First-principles data

We ran DFT (r2SCAN) on a neutral vacancy on the chromium sublattice (V(Cr)) in Rh2CrIn in Fm-3m (Cr-rich limit) and found that its formation energy E_f is 1.44 eV.
We ran r2SCAN+rVV10 on a neutral vacancy on the silver sublattice (V(Ag)) in Ag4Sn3Se8 in P4_132 (Ag-rich limit) and found that its formation energy E_f is 0.15 eV.
When a neutral vacancy on the nitrogen sublattice (v(N)) in KVN2 in Pbca (N-rich limit) is calculated with DFT (r2SCAN), the formation energy E_f is 2.50 eV.
We ran r2SCAN+rVV10 on a neutral S vacancy in ZrTeS in P-3m1 (S-rich) and found that its formation energy E_f is 3.62 eV.
We ran r2SCAN+rVV10 on a neutral Cu vacancy in AgCuZnSnTe4 in I-4 (Cu-rich) and found that its formation energy E_f is 0.24 eV.
We ran DFT (r2SCAN) on a neutral Zn vacancy in Zn2AlO2N in Cmc21 (Zn-rich) and found that its formation energy E_f is 5.08 eV.
We ran DFT (r2SCAN) on a neutral O vacancy in MgAl2O4 spinel in Fd-3m (O-rich) and found that its formation energy E_f is 7.23 eV.
We ran DFT (r2SCAN) on a neutral vacancy on the oxygen sublattice (V(O)) in Mn7Si3O14 in P2_1 (O-rich limit) and found that its formation energy E_f is 3.17 eV.